compound & space group & functional & computed E$_{g}$^dir − E$_{g}$ (DD-RSH-CAM) [eV] \\
\hline
Cs$_{2}$Li$_{2}$CuGaSe$_{4}$ & C222 & DD-RSH-CAM with spin-orbit coupling & 0.00 \\
Na$_{3}$La(O$_{2}$)$_{3}$ & P1 & DD-RSH-CAM with spin-orbit coupling & 0.00 \\